Computed values

[harmonic transition-state theory on r2SCAN+rVV10//rev-vdW-DF2] *SiH2 → *SiH + *H over Ru(10-15) (remark: the same calculation in rev-vdW-DF2 missed its lab check on barriers): log10 of the forward rate constant in s⁻¹ (200 °C) = 12.5, log10 of the forward rate constant in s⁻¹ (300 °C) = 12.6, log10 of the forward rate constant in s⁻¹ (400 °C) = 12.7, log10 of the backward rate constant in s⁻¹ (300 °C, per site at unit coverages) = 3.3
[harmonic transition-state theory on rev-vdW-DF2] breakdown of CH3C(O)2CC(CH2)O already adsorbed on molybdenum (111) into CH3C(O)O* and CH2C(C)O* (remark: this method missed its lab check on barriers): log10 of the forward rate constant in s⁻¹ (200 °C) = 8.5, log10 of the forward rate constant in s⁻¹ (300 °C) = 9.4, log10 of the forward rate constant in s⁻¹ (400 °C) = 10.0, log10 of the backward rate constant in s⁻¹ (300 °C, per site at unit coverages) = 2.0